Calculated properties

When P on Si's site near the interface of SiO2 on Si(001) (3.7 Å into the Si from interface 1) is calculated with DFT-HSE06 (remark: one site in one model; shallow levels aren't counted), the stable charge across the gap of Si is 1 e.
When an N dangling bond (backed by two Si) with Se in place of the N near the interface of Si4O5N2 on Si(001) (4.5 Å into the amorphous Si4O5N2 from interface 2) is calculated with HISS (remark: one site in one model; shallow levels aren't counted), the stable charge across the gap of Si is 0.00 e.